formula & space group & theory & remark & lowest plasmon energy ħω_p (highest-conductivity or averaged polarization) [eV] \\
\hline
LuMgAl & P-62m & r2SCAN, for the best-conducting or the mean polarisation & - & 13.31 \\
tetragonal BaCu$_2$Sb$_2$ (barium copper antimonide) & P4/nmm & r2SCAN+rVV10, for the best-conducting or the mean polarisation & above a zero of ε1 at 1.72 eV that is too damped to count & 12.39 \\